DFT results

## diamond cubic Si, V(Si)-H(i) complex, C3v-symmetric defect, net charge -1
RPBE at r2SCAN's lattice results
remark: the ground state's spin is unsure
H-Si bond distance at the defect in the 64-site cell with one k-point: 1.507 Å

## α-quartz O2Si, V(O)-H(i) complex, defect charge +1, C1 point symmetry
r2SCAN meta-GGA results
remark: further local modes may be missing
H–Si bond length at the defect: 1.465 Å
net μ_spin: 0 Bohr magnetons